Calculated properties

Q: What does HSE06 give for interstitial hydrogen near the interface between amorphous SiO2 and amorphous InGaZnO4 in model 2 (0.9 Å into the amorphous SiO2 from interface 2, bonded to 1 O at charge +1, bonded to 1 Zn at charge -1) (remark: one site in one model; shallow levels aren't counted; its depth differs with its charge)?
A: The equilibrium charge state over the entire bandgap of amorphous InGaZnO4 is 1 e.

Task: estimate the rev-vdW-DF2 result for Al in place of one Ti atom 4.6 Å below the Si/Ti-terminated C54-TiSi2(131) surface (axes a < b < c).
Answer: vertical position of Al above the clean surface's outermost atoms -4.57 Å, displacement Δr of Al from its nominal lattice site 0.03 Å, closest aluminum–silicon contact distance 2.59 Å, Bader charge of the aluminum atom 1.49 e and maximum host-atom displacement 0.19 Å

Q: What does r²SCAN + Landauer transport give for the bcc Mo Σ3(110) twist GB with S solute (substituting for Mo, 4.75 solute atoms per nm²) (remark: this method missed its lab check on pure metals' clean boundaries; the solute changed the boundary's structure; may not be converged)?
A: The impurity-induced excess boundary resistance (resistance × area) is 0.24 fΩ m², the ASR (area-specific resistance) is 1.00 fΩ m², the average electron reflection coefficient is 53.7 % and the area-normalized Landauer conductance is 0.5366 ×10¹⁵ S/m².

Task: estimate the a mean-field microkinetic model on r²SCAN+rVV10//rev-vdW-DF2 (worse than guessing on published processes) result for thermal ALD of CoSi on Co/Si-terminated CoSi(100) from Co2(CO)8, then SiHCl3, then H2 (doses: 10 Pa for 2 s then 100 Pa for 10 s then 100 Pa for 10 s, with 5 s purges) (remark: this model missed its lab check; growth from the precursor alone may be false; the model has no sink for the precursor's carbon, so any that stays limits growth; the slab's lower magnetic state isn't used; unlimited, CVD-like growth from an endless supply of gas, off the film's composition, with solid C favoured).
Answer: net Co GPC at 200 °C 5.0 atoms/nm², net Si GPC at 200 °C 1.7 atoms/nm², net Co GPC at 300 °C 2700 atoms/nm², net Si GPC at 300 °C 68 atoms/nm², net Co GPC at 400 °C 160000 atoms/nm² and net Si GPC at 400 °C 560 atoms/nm²

Q: What does RPBE//rev-vdW-DF2 give for Al(CH3)F adsorbed on the (110) facet of Al3Ta with Al as the terminating layer (remark: the same calculation in rev-vdW-DF2 missed its lab check)?
A: The reaction energy to form it from solid aluminum and gaseous CH4, HF and H2 is -1.18 eV.

Q: What does LDA give for a 180°-twisted SnS2 bilayer with AbC AcB stacking (sites lettered from the bottom, anions in capitals, doped by two symmetric gates, carriers at 300 K, atoms held fixed) (remark: not checked against measurements; rough if the carriers fill a light pocket)?
A: The Fermi-level offset E_F − E_v at a p-type sheet carrier concentration of 3×10¹³ cm⁻² is 22 meV, the Fermi-level offset E_F − E_v at a p-type sheet carrier concentration of 1×10¹³ cm⁻² is 52 meV, the Fermi-level offset E_F − E_v at a p-type sheet carrier concentration of 0.3×10¹³ cm⁻² is 84 meV, the E_F − E_CBM at an electron doping of 0.3×10¹³ cm⁻² is -38 meV, the E_F − E_CBM at an electron doping of 1×10¹³ cm⁻² is 2 meV and the E_F − E_CBM at an electron doping of 3×10¹³ cm⁻² is 57 meV.

Q: What does r²SCAN+rVV10//rev-vdW-DF2 give for the reaction CF3C(O)2CHC(O)CF2O* → CF2C(O)CHC(CF3)(O)O* + O* on Cu(111) (remark: the same calculation in rev-vdW-DF2 missed its lab check)?
A: The transition-state energy relative to the adsorbed reactant is 1.75 eV.

Q: What does HSE06 give for Be on C's site in 4H-SiC [P63mc] (on the quasi-cubic site of C, net spin 3 μB at charge +1 and 2 μB at charge 0) (remark: one charge is never the lowest (negative U); the same atoms are lower as another defect; the spin is unsure; such values missed their lab check)?
A: The PL band width W(0 K) for electron capture by the +1 state is 0.39 eV and the emission FWHM at 0 K for hole capture in charge state 0 is 0.40 eV.

Q: What does rev-vdW-DF2 give for a vacancy of W in free-standing monolayer WSe2 (2H) under 4% biaxial tension?
A: The thermodynamically stable charge state with the Fermi level at mid-gap is 0.00 e.

Task: estimate the LAK + Boltzmann transport result for MnP-type NiSi(010) with one Ru adatom per surface cell (114 Å² surface cell) (remark: the same calculation in r2SCAN missed its lab check on pure metals).
Answer: surface diffuseness 1 − p (0 = fully specular) 0.729, surface-scattering contribution to the resistivity–thickness product per surface, thick-film limit, averaged over current directions 15.87 μΩ cm nm, excess resistivity × film thickness per surface, thick-film limit, for current flow along [100] 11.79 μΩ cm nm, excess resistivity × film thickness per surface, thick-film limit, for current flow along [001] 19.95 μΩ cm nm, σ_diff per defect 37.6 Å² and Δ(ρt) relative to the clean surface, per defect per nm² 8.18 μΩ cm nm

Task: estimate the PBEsol result for Zn/Nb-substituted SrTiO3 in the perovskite structure (1 Ti-site Zn and 2 Ti-site Nb per 8 f.u.) (lowest arrangement found, stress-free, space group P1, pseudocubic axes a ≤ b ≤ c) (remark: the same calculation in r2SCAN+rVV10 missed its lab check; functionals give different space groups; the cell is polar, so this may be a frozen ferroelectric's response; omits the quantum motion that keeps real SrTiO3 non-polar).
Answer: frequency of the soft mode polarized along a 58 1/cm, frequency of the soft mode polarized along b 58 1/cm, ω_soft (E ∥ c) 93 1/cm, fractional soft-mode contribution to ε_ion along a 0.59, relative contribution of the soft mode to the lattice dielectric constant along b 0.13 and Δε_soft/ε_ion along c 0.13

Q: What does HSE06 on r²SCAN geometries give for a Ga atom (bonded to 4 O; 3.98 Å from the defect) at an O vacancy holding two H (charge +2; as one H on metal and a hydroxyl; the missing O was bonded to 1 Ga and 2 Zn; nearest metals Ga at 2.1 Å, Zn at 2.2 Å, Zn at 2.5 Å, Zn at 3.3 Å and Ga at 3.9 Å) in amorphous InGaZnO4 of low density (5.53 g/cm³) (remark: such values missed their lab check; a learned potential made the glass)?
A: The ⁷¹Ga quadrupole coupling C_Q (eQV_zz/h) is 17.6 MHz.